First-principles data

compound, symmetry, system, theory, remark, density of states within about 0.2 eV of the Fermi level [states/eV per atom]
La2CuSn6, Amm2, "(010) surface, 8.9 Å film", GGA-PBEsol, -, 0.515
orthorhombic Nb-Au compound Nb5Au, "Cmmm, #65", -, DFT-LDA, -, 0.924
W-Pd compound WPd4, -, "(001) thin film, roughly 8 Å in thickness, outermost Pd sites occupied by Pt", MGGAC, -, 0.825
tetragonal Sb2 Sr2 Te1(100) surface, "I4/mmm, #139", film thickness 6.4 Å, r2SCAN meta-GGA, doubtful, 0.486
V3CoNi2, P4/mmm, "(101) surface, 9.8 Å film", r2SCAN meta-GGA, -, 1.185
bct Sn(001) surface, "I4/mmm, #139", film thickness 6.7 Å, r2SCAN meta-GGA, doubtful, 0.436
TiNi5Cu2, I4/mmm, -, v2-sregTM, -, 0.703
SrRuSn3, I4mm, "(100) surface, 9.6 Å film", GGA-PBEsol, -, 0.684